Ba2AuGa7 in P4mm, No. 99 | DFT-r2SCAN | Fermi-level DOS including spin-orbit effects 0.28 per eV per atom